Simulation summary

Within DFT (PBEsol), wurtzite AlN with Ca on 16.7% of the cation sites and Ge on 16.7% of the cation sites (stress-free, one quasi-random Al32Ca8Ge8N48 cell, uniform polarization reversal through the layered hexagonal structure) (remark: not checked against measurements) is found to have a ferroelectric switching barrier of 250.4 meV per formula unit, an energy of the switched state relative to the initial state, with the dopant sites unchanged of -9.3 meV per formula unit and a Psp (half the switching charge along c) of 125.2 μC cm⁻². Within r²SCAN ΔSCF on HSE06 geometries, a Si atom (bonded to 4 O at 1.58 to 1.78 Å; 2.6 Å from the defect's centre; 4.9 Å into the amorphous SiO2 from the interface) at an O vacancy (charge +2; 3.0 Å into the amorphous SiO2 from the interface) in a stack of interface model of orthorhombic Hf0.5Zr0.5O2(100) on a-SiO2 (remark: atoms' shifts narrowly missed their lab check; one small model of the interface; the alloy is an ordered stand-in; the frozen core made Si's shifts 12% too large in test molecules) is found to have a Si 2p chemical shift relative to the same atom in the absence of the defect of 2.10 eV. wurtzite Al0.75Sc0.25N co-doped with Hf on 4.17% of cation sites and C on 4.17% of anion sites (0 GPa, Al34Sc12Hf2C2N46 quasirandom supercell, single configuration) was studied in r²SCAN+rVV10, where its mean Bader net atomic charge on hafnium equals 2.23 e. ZnO with dual cation substitution by Li (8.33%) and B (8.33%) in the layered-hexagonal (h-BN-type) phase, layers held planar (0 GPa, Zn40Li4B4O48 quasirandom supercell, single configuration) was studied in DFT-LDA (remark: not checked against measurements), where its unit-cell parameter a equals 3.319 angstrom and its lattice parameter c equals 4.417 angstrom. Within r²SCAN with HSE06 band edges, interstitial K in InAl3P4 [P-43m] (an ordered alloy, with the pure elements as reservoirs) (remark: a lower state may be missing; not checked against measurements) is found to have a formation energy (EF = Eg/2) of 3.02 eV and a favored charge state for the Fermi level at the gap center of 1 e. Within r²SCAN with HSE06 band edges, a substitutional Er impurity at the Ta site (Er_Ta) in LiNbO3-type LiTaO3 (remark: a further charge may be stable) is found to have a maximum stable charge state of 2 e and a lowest value of q among the stable charge states of -2 e. Within r2SCAN meta-GGA, interstitial H in amorphous In-Si oxide (In:Si = 5:1) (charge -1, as a hydroxyl whose O is bonded to In at 2.20 Å, In at 2.30 Å, In at 2.62 Å, with the next O 1.67 Å from H) (remark: a learned potential made the glass; this method's wavenumbers just missed their lab check) is found to have a harmonic wavenumber of the O–H stretching mode of 3344 cm-1, an O–H bond length of 0.981 angstrom and a Bader charge of the hydrogen atom of 0.58 e. Within r²SCAN + harmonic transition-state theory, an O vacancy near the interface of orthorhombic Hf0.5Zr0.5O2(100) on amorphous Al2O3 (0.8 Å into the orthorhombic Hf0.5Zr0.5O2 from interface 1, total charge 0, reaction: the O vacancy + H2 → 2 H on its cations) (remark: one path at one site in one model; the bonds that change differ from those named; a carrier stays in the bands, so the reacting atoms have another charge; only H's modes are counted; no tunnelling; not checked against measurements) is found to have a H/D KIE for the reverse step at 125 °C of 3.5 and a H/D KIE for the reverse step at 400 °C of 2.2. P segregated to the coincidence interface between Ir(111) and N-terminated wurtzite AlN(000-1) (A = 0.77 nm² per solute, coincidence lattice of 4:3 surface meshes, azimuthal rotation 30°, AlN strained by 1% and 1%) was studied in r2SCAN meta-GGA (remark: this method missed its lab check; an idealized interface, with no sites tried inside the AlN; the fracture surfaces are metastable), where its Rice-Wang embrittlement energy per solute atom, signed negative for embrittlers and positive for cohesion enhancers, solute ending up on the Ir fracture surface equals -1.90 eV and its Δ(2γ_int), solute on the Ir fracture surface equals -0.40 J/m2. One impact of a neutral 25 eV H atom on bare MgO(100) slab (along the surface normal, projectile path 1.09 Å from O and 1.11 Å from Mg, each at the top of the surface, 0 K slab, depths from the highest atom of the host, negative above it) was studied in r²SCAN molecular dynamics (remark: one trajectory, not a mean), where its E_kin,proj(t = 0.1 fs) equals 25.05 eV, its E_kin,proj(t = 1 fs) equals 25.13 eV, its E_kin,proj(t = 1.9 fs) equals 25.22 eV, its E_kin,proj(t = 2.9 fs) equals 24.82 eV, its E_kin,proj(t = 3.8 fs) equals 22.41 eV and its E_kin,proj(t = 4.8 fs) equals 20.88 eV. the aqueous oxidation of the Ge-Ge bond of GeH(OH)2-GeH3 (a cluster model of germanium) by ClO⁻ (3 further explicit waters, etchant at 1 mol/L, multistep oxidation) was studied in PBE0-D3(BJ)/SMD//B3LYP-D4 (remark: this method missed its lab check; only the oxidant's O transfer was searched, and its Cl transfer may be much faster; ωB97M-V's barriers for Ge and SiGe are far above those from measured etch rates), where its activation free energy at 25 °C (largest rise from the reactants or any earlier minimum) equals 72.7 kJ mol⁻¹ and its common logarithm of the transition-state theory (TST) rate per bond per second in 1 molar etchant at 25 °C equals 0.1. the aqueous oxidation of the Si-Si bond of Si(OH)3-SiH2OH (a cluster model of silicon) by H2O2 (3 further explicit waters, etchant at 1 mol/L, an alternative to the lowest path found, multistep oxidation) was studied in ωB97M-V/SMD//B3LYP-D4 (remark: this method missed its lab check), where its activation free energy at 25 °C (largest rise from the reactants or any earlier minimum) equals 97.0 kJ mol⁻¹. An O atom (bonded to 2 In and 1 Ga; 2.61 Å from the defect) at an O vacancy (charge 0; the missing O was bonded to 1 In and 2 Ga; nearest metals Ga at 1.5 Å, In at 1.6 Å, Ga at 2.6 Å, Ga at 3.3 Å and In at 3.4 Å) in amorphous InGaO_x (In/Ga = 1/1) was studied in r2SCAN meta-GGA (remark: not checked against measurements; a learned potential made the glass; with the core hole its sign may differ), where its O 1s XPS binding energy shift (initial-state approximation) referenced to the mean of all O sites in the defect-free film equals 0.32 eV and its O 1s binding energy shift in the initial-state approximation, relative to the same atom without the defect equals 0.32 eV. Within rev-vdW-DF2 with HSE06 band edges, a substitutional Er impurity at the Ti site (Er_Ti) in rhombohedral BaTiO3 (each chemical potential set to the energy per atom of the pure element) (remark: the guest's 4f shell is frozen; not checked against measurements) is found to have a formation energy (EF = Eg/2) of 0.95 eV and a favored charge state for the Fermi level at the gap center of -1 e. Within r2SCAN meta-GGA, an In atom (bonded to 6 O; 3.22 Å from the defect) at an O vacancy holding two H (charge 0; as two H on metals; the missing O was bonded to 3 In; nearest metals In at 2.2 Å, In at 2.3 Å, In at 2.4 Å, In at 3.2 Å and In at 3.2 Å) in In2O3 with an amorphous structure (remark: not checked against measurements; a learned potential made the glass; with the core hole its sign may differ) is found to have an In 1s XPS binding energy shift (initial-state approximation) referenced to the mean of all In sites in the defect-free film of -0.12 eV and an In 1s binding energy shift in the initial-state approximation, relative to the same atom without the defect of 0.05 eV. Within PBEsol ΔSCF on r²SCAN geometries, a Ti atom (bonded to 1 H at 1.97 Å, 1 C at 2.16 Å, 1 O at 2.29 Å and 3 Al at 2.64 to 3.20 Å; bonded to the added H; in the electrode's outer plane) at interstitial H (0.9 Å outside the electrode's outer plane) in a stack of non-crystalline HfO2 confined between the (001) faces of two Ti3AlC electrodes (remark: atoms' shifts narrowly missed their lab check; one small model of the interface; the stack's own moments are left out) is found to have a Fermi-level-referenced Ti 2p3/2 binding energy (calibrated with one measured line) of 454.79 eV, a Ti 2p BE shift vs. the mean BE inside the defect-free electrode of 0.17 eV, an initial-state contribution to the Ti 2p core-level shift relative to the mean line position inside the electrode without the defect of 0.29 eV and a screening contribution to the Ti 2p binding-energy shift, referenced to the average inside the electrode of the defect-free stack of -0.12 eV. Within r²SCAN + T-matrix and Boltzmann transport, Sr on In's site in zinc-blende InP [F-43m] (charge -1, no free-carrier scattering, 1e20 defects/cm³) (remark: this method missed its lab check on dopants that give free carriers; the defect's scattering is probably a little low) is found to have a mean defect scattering rate of 0.5 THz phonons of 0.30 ns⁻¹, a mean defect scattering rate of 1 THz phonons of 18 ns⁻¹, a mean defect scattering rate of 1.5 THz phonons of 89 ns⁻¹, a mean defect scattering rate of 2 THz phonons of 63 ns⁻¹ and a mean defect scattering rate of 3 THz phonons of 34 ns⁻¹. rock salt ZnO with Zr on 2.08% of the cation sites and compensating vacancies on 2.08% of the cation sites (stress-free, one quasi-random Zn46ZrO48 cell) was studied in r²SCAN+rVV10 (remark: this method missed its lab check), where its energy relative to the wurtzite-type (B4) structure equals 112.4 meV per formula unit. NH* → H* + N* on NH-precovered Ru(10-15) (8.9 NH/nm²) (simulation cell of 1.35 nm² in the surface plane) was studied in harmonic transition-state theory on rev-vdW-DF2 (remark: this method missed its lab check on clean surfaces' barriers; the layer rearranges into a higher form than its reference, and a lower one may exist), where its log10 of the forward rate coefficient in s⁻¹ at 200 °C equals 5.2, its log10 of the forward rate coefficient in s⁻¹ at 300 °C equals 6.6, its log10 of the forward rate coefficient in s⁻¹ at 400 °C equals 7.6 and its lg(k_rev/s⁻¹) at 300 °C, site-normalised, unit coverages equals 5.6. Within harmonic transition-state theory on RPBE//rev-vdW-DF2, MoO2Br2* → MoO2Br* + Br* on I-precovered, Si-terminated tetragonal MoSi2(112) (5.6 I/nm²) (simulation cell of 1.24 nm² in the surface plane) (remark: the surface itself rearranges; the layer rearranges into a higher form than its reference, and a lower one may exist; the search may have missed a lower arrangement of the layer; may be too fast, as any rise to the separated fragments isn't counted) is found to have a log10 of the probability of reaction per impinging gas molecule at 300 °C, provided the layer does not block it of -21.8. Within DD-RSH-CAM, a substitutional Co impurity at the Ge site (Co_Ge) in ordered GeSe0.75S0.25 [P-1] (ordered alloy, 2i site coordinated by 1 S and 2 Se, mean distance 2.53 Å) (remark: this charge state isn't settled) is found to have a nearest-neighbour Co–S distance, charge state 0 of 2.38 angstrom, a magnitude of the Co displacement from its lattice site for defect charge 0 of 0.60 angstrom, a nearest-neighbour Co–S distance, charge state -1 of 2.44 angstrom, a magnitude of the Co displacement from its lattice site for defect charge -1 of 0.48 angstrom, a nearest-neighbour Co–S distance, charge state -2 of 2.44 angstrom and a magnitude of the Co displacement from its lattice site for defect charge -2 of 0.37 angstrom. the reaction Ni(CH2CHCH2)(Cp)* → Ni(CH2CHCH)(Cp)* + H* on Al/Ni-terminated NiAl(110) precovered with 3.0 (Cp) per nm² (simulation cell of 1.64 nm² in the surface plane) was studied in harmonic transition-state theory on RPBE//rev-vdW-DF2 (remark: the barrier may be too high, as the path starts above the reactants' lowest state; may be too fast, as any rise to the separated fragments isn't counted; the reactant is unbound in this method, so this means little), where its log10 of the forward rate coefficient in s⁻¹ at 200 °C equals -12.5, its log10 of the forward rate coefficient in s⁻¹ at 300 °C equals -8.2 and its log10 of the forward rate coefficient in s⁻¹ at 400 °C equals -5.2. The band of the Si-C stretch of CH3 bonded to Si (mixed with the wag of SiH2 bonded to C and Ge; one mode per cell) at the reacting site after the step SiH3CH3(g) → SiH2CH3* + H* (at two bonded surface atoms (bare Ge and bare Ge)) on otherwise H-covered Si(110) (1.3 nm² cell) was studied in DFT (PBEsol) (remark: the product may have lower forms), where its d_avg of the bonds involved in the stretching mode equals 1.876 angstrom. Within r²SCAN+rVV10, the reaction O-H* + WF6 → O-WF5* + HF (first ligand exchange) on TiN(111), with a full layer of O in the places of the next N, and H on one O in three (0.93 nm² cell) is found to have a change in activation energy on including ZPE, with the adsorbed state as the initial state of -0.02 eV, a ZPE correction to the apparent activation barrier, measured from the separated reactants of -0.04 eV, a zero-point energy correction to the adsorption energy before reaction of -0.02 eV and a change in zero-point energy from the separated reactants to the separated products of -0.14 eV. Within PBE0-D4//rev-vdW-DF2, gaseous In2(C6H12NO)2(Me)4 in the saturated vapor over solid In2(C6H12NO)2(Me)4 (C6H12NO has SMILES CC([O-])=NC(C)(C)C) (molecular crystal, space group P-1, hypothetical packing copied from the Al analogue) (remark: the same calculation in rev-vdW-DF2 missed its lab check on differences between like compounds; melting and decomposition are ignored; this method overstates metal-organics' vapor pressures, on average over tenfold) is found to have an amount fraction at the temperature at which the equilibrium vapour pressure is 1 Torr of 0.63. Within r²SCAN+rVV10, the band of the O-H stretch of weakly hydrogen-bonded OH bonded to Si (the lower in wavenumber of 2 such; one mode per cell) at the reacting site after the step O-SiMe3* + MoO2Cl2 → O-MoO2Cl* + SiMe3Cl (earlier: SiMe3(NMe2) binds at O-H and loses NMe2 as HNMe2) on α-cristobalite SiO2(101) with 4.9 single silanols per nm² (1.6 nm² cell) (remark: such values missed their lab check in r2SCAN+rVV10; the product may have lower forms; rough for a hydrogen-bonded group) is found to have an anharmonic frequency (Morse estimate) of 3550 cm-1. Randomly distributed substitutional Mo on Al sites in Al [Fm-3m] (c = 12.0/100 per lattice site) was studied in r²SCAN on PBEsol geometries, where its approximate relative contribution of aluminum to the PDOS at EF equals 33 % and its approximate relative contribution of molybdenum to the PDOS at EF equals 67 %. tin at the (001) twist boundary (Σ5) of fcc iridium (substitutional at Ir site, 2.71 solute atoms/nm²) was studied in r2SCAN meta-GGA, where its min. Sn-Ir interatomic distance, d_min equals 2.79 angstrom, its Sn solute Bader net charge equals 1.10 e and its expansion normal to the boundary relative to the clean boundary equals 0.10 angstrom. subsurface interstitial B under the Al-terminated γ-TiAl(110) surface (indices of the four-atom cell, 1.5 B atoms/nm², most stable site 2.15 to 5 Å deep) was studied in rev-vdW-DF2, where its z(B) − z(top atoms of clean surface) equals -5.49 angstrom, its closest boron–aluminum contact distance equals 2.09 angstrom, its closest boron–titanium contact distance equals 2.10 angstrom and its Bader effective charge of B equals -2.44 e. Within r²SCAN-D4/SMD//B3LYP-D4, the aqueous cleavage of the Si-O bond of SiF-O at a corner of the prism Si6O9, on the edge between its two triangles, whose other corners bear H (a cluster model of SiO2) by water (model with 3 extra explicit waters, reacting associatively in pure water) (remark: this method missed its lab check) is found to have a relative Gibbs energy of the pre-reactive complex (25 °C, separated reactants as zero) of 19.0 kJ mol⁻¹, a Gibbs free energy change at 25 °C from the separated reactants to transition state 1 (Si-O bond-forming step) of 36.9 kJ mol⁻¹, a ΔG for forming the first intermediate, an adduct, from the separate reactants at 25 °C of 28.2 kJ mol⁻¹, a Gibbs free energy change from the isolated reactants to the second transition state (hydrogen transfer) at 25 °C of 42.3 kJ mol⁻¹, a Gibbs energy ΔG of the 2nd intermediate (addition complex) relative to the infinitely separated reactants at 25 °C of 32.3 kJ mol⁻¹ and a Gibbs energy ΔG of transition state 3 (involving 2 hydrogen transfers) at 25 °C referenced to the reactants at infinite separation of 52.6 kJ mol⁻¹. Within ωB97M-V//ωB97X-D3(BJ), the fragmentation of gas-phase Cr(CO)5(OH2)⁺ to CO⁺ and neutral Cr(CO)4(OH2) (remark: not checked against measurements; far from the other functionals; the double hybrid and the other functionals disagree) is found to have a dissociation energy D_0 of 8.70 eV. Within r²SCAN+rVV10, the reaction PH2C(CH3)3(g) → PHC(CH3)3* + H* (dissociative adsorption; PHC(CH3)3 goes to the Al atom and H to the Sb atom) at two bonded surface atoms (bare Al and bare Sb) on clean AlSb (110) facet (1.61 nm² slab cell) is found to have an interatomic distance of the newly created P-Al bond in the reaction product of 2.35 angstrom and an interatomic distance of the newly created H-Sb bond in the reaction product of 1.70 angstrom.